formula, symmetry, functional, remark, net magnetic moment μ [μB per atom]
NaSrScBr6, P-31c, HSE06, -, 0.00
NbSe2I2, "C2/m, no. 12", r2SCAN+rVV10, -, 0.00
Ga2Ti8GeO21, "Imm2, no. 44", B3LYP, -, 0.00
β-magnesium hydride, "Pa-3, no. 205", r2SCAN, -, 0.00
NaCa2Lu2AsSe2S2, C2/m, r2SCAN+rVV10, -, 0.00
Mg5HgS6, "C2/c, no. 15", r2SCAN, -, 0.00
CaCdO2, "P4/mmm, no. 123", r2SCAN, -, 0.00
copper(I) perrhenate, "Cmcm, no. 63", r2SCAN+U, -, 0.00
Ba2GdSbO6, "Fm-3m, no. 225", r2SCAN, the magnetic order is undecided, 0.70
HfBeSi, "P6_3/mmc, no. 194", r2SCAN+rVV10, -, 0.00
ordered In0.5Ga0.5As0.25P0.75, "C2, no. 5", r2SCAN, -, 0.00
LiSnBi3, "R3m, no. 160", r2SCAN, -, 0.00
MgZrSb, P4/nmm, r2SCAN, -, 0.00
Mg2NiO4, Imma, r2SCAN+U, -, 0.00
AcAuO2, "R-3m, no. 166", r2SCANh, -, 0.00
LiCdBS3, "Cc, no. 9", r2SCAN+rVV10, -, 0.00
Tl2Sb2O(PO4)2, P-1, r2SCAN, -, 0.00
Gd2W2O9, P21/c, r2SCAN, the magnetic order is undecided, 0.00
Pd2TiO6, "Pnnm, no. 58", r2SCAN+U, -, 0.00
Be3Ge2O7, "P2_1, no. 4", r2SCAN, -, 0.00
NaPd2PtO6, "Cmmm, no. 65", r2SCAN, the magnetic order is undecided, 0.06
MnFe2TiO6, "R-3, no. 148", r2SCAN+U, -, 0.00
ordered W0.75Mo0.25AlB, "Imm2, no. 44", r2SCAN, -, 0.00
HfRhBi, "P6_3mc, no. 186", r2SCAN+rVV10, -, 0.00